Calculated properties

diamond cubic Si (space group Fd-3m), interstitial Y, charge +2, spin 1/2, about C3v symmetry, nucleus: Si with 4 Si at 2.35 to 2.36 Å, 6.11 Å from the atom with the most spin, mean of 6 alike by r²SCAN on HSE06 geometries (remark: the isotropic part lacks core polarization) => isotropic part of the ²⁹Si hyperfine tensor -9.34 MHz, anisotropic HF interaction constant b for ²⁹Si (defined by A∥ = a + 2b) -0.50 MHz